First-principles data

[r²SCAN with independent particles and HSE06's gap, at 589 nm] mercurous tungstate (Hg2WO4) (space group #15): birefringence at 589 nm (if below the direct band gap) = 0.538, n at 589 nm (for ħω < direct Eg) = 2.47
[r²SCAN+rVV10 with independent particles and HSE06's gap, at 589 nm] SiTeS (space group #12): birefringence at 589 nm (if below the direct band gap) = 0.612, n at 589 nm (for ħω < direct Eg) = 2.65
[r²SCAN with independent particles and HSE06's gap, at 589 nm] Ga2Al4O9 (space group P-3c1): birefringence at 589 nm (if below the direct band gap) = 0.018, n at 589 nm (for ħω < direct Eg) = 1.79
[r²SCAN with independent particles and HSE06's gap, at 589 nm] potassium aluminum molybdate (KAlMo2O8) (space group #164): birefringence at 589 nm (if below the direct band gap) = 0.037, n at 589 nm (for ħω < direct Eg) = 1.85